Calculated properties

Task: estimate the LAK on r2SCAN geometries result for an O atom (bonded to 2 In, 1 Ga and 1 Zn; 2.37 Å from the defect) at an O vacancy holding one H (charge -1; as H on metal; the missing O was bonded to 1 In, 2 Ga and 1 Zn; nearest metals Ga at 2.0 Å, Zn at 2.0 Å, Ga at 2.2 Å, In at 2.4 Å and Zn at 3.3 Å) in a-InGaZnO$_4$ (remark: such values missed their lab check; a learned potential made the glass; it may ionize in a larger cell; metals trap two of the electrons, and in HSE06 such forms are almost never as stable as charge +1).
Answer: ¹⁷O NMR quadrupolar coupling parameter C_Q -4.73 MHz

Q: What does HSE06 on r2SCAN geometries give for an O atom (bonded to 2 In and 2 Zn; 3.84 Å from the defect) at interstitial H (charge -1; as H on metal; nearest metals Zn at 1.7 Å, Zn at 1.8 Å, In at 2.1 Å, In at 3.1 Å and In at 3.3 Å) in amorphous In-Ga-Zn oxide (In:Ga:Zn = 2:1:1) (remark: such values missed their lab check; a learned potential made the glass; usually not the lowest form at this charge)?
A: The ¹⁷O NMR quadrupolar coupling parameter C_Q is 1.83 MHz.

Task: estimate the HSE06 on r2SCAN geometries result for an O atom (bonded to 1 In and 3 Zn; 3.34 Å from the defect) at an O vacancy (charge +2; the missing O was bonded to 1 In, 1 Ga and 1 Zn; nearest metals Zn at 2.3 Å, Ga at 2.7 Å, In at 3.0 Å, In at 3.1 Å and Ga at 3.4 Å) in In-Ga-Zn oxide (amorphous, 2:1:2 metal atomic ratio) (remark: such values missed their lab check; a learned potential made the glass).
Answer: ¹⁷O NMR quadrupolar coupling parameter C_Q -2.85 MHz